Within r2SCAN meta-GGA, a hexagonal Sn3NiHf5(10-10) slab [P63/mcm, No. 193] is found to have a molecular H2O adsorption energy (DFT, r2SCAN) of -0.94 eV. Within r²SCAN+U, monoclinic CoTeO4 [P21/c, No. 14] is found to have a total magnetic moment per atom of 0.0 μB/atom. Within a hydrogen-like model (on r²SCAN+rVV10's band mass), interstitial Al in galena (PbS) [Fm-3m] (remark: a hydrogen-like estimate) is found to have a donor ionization energy ΔED from the conduction band edge of 0.00 eV and a depth ΔE of the deepest defect level from the closer of Ec and Ev of 0.01 eV. Within r²SCAN+rVV10, an inverse perovskite InLa3N(110) slab is found to have a workfunction of 2.4 eV. Within r2SCAN meta-GGA, tetragonal Pt3Sb [I4/mmm, No. 139] is found to have a total magnetic moment per atom of 0.0 μB/atom. Within r²SCAN+U with 3 eV on V, the (001) surface of HfV2O6 [C2/m] (on: cation, u: V 3) (remark: with the H2O split) is found to have a ΔE_ads(H2O) at a metal/metalloid cation site of -0.82 eV and an adsorption energy difference (H2O minus NH3) at a metal or metalloid cation site of 0.16 eV. Within r2SCAN meta-GGA, the (11-20) surface of Lu2FeAl3 [R-3m] is found to have a workfunction of 4.0 eV. tetragonal Al2Pt2Th [P4/nmm, No. 129] was studied in r2SCAN meta-GGA, where its density equals 11.85 g cm⁻³, its energy relative to competing phases equals -5 meV per atom, its E_coh per atom equals 6.08 eV per atom and its D(EF) equals 0.61 per eV per atom. Within r2SCAN meta-GGA, a tetragonal PbPd9Ti2(001) slab [P4/mmm, No. 123] is found to have a γ_surf of 1.3 J m-2. rhombohedral Bi2TeS2 [R3m, No. 160] was studied in HSE06+D3, where its E_form equals -0.4 eV per atom. La2InH2 [I4/mmm] was studied in r2SCAN meta-GGA, where its mean atomic volume equals 21 A^3/atom. Within r²SCAN+rVV10, AgZnInTe3 [I-42d] is found to have a density of 5.86 g cm⁻³, an energy relative to competing phases of 10 meV per atom and an E_coh per atom of 2.87 eV per atom. tetragonal InAsS4 [I-4, No. 82] was studied in evGW0, where its theoretical band gap equals 3.7 eV. Within HSE06 hybrid DFT, ferroelectric perovskite TiCdO3 [Pna21, No. 33] is found to have a total magnetic moment per atom of 0.0 μB/atom. Within r2SCAN meta-GGA, NaTmMo2O8 [P4/nnc] is found to have a mean atomic volume of 12 A^3/atom. rhombohedral Sn15Mg16SiO48 [R3, No. 146] was studied in r²SCANh, where its theoretical SOC-corrected band gap equals 4.43 eV, its density equals 5.58 g cm⁻³ and its energy relative to competing phases equals 31 meV per atom.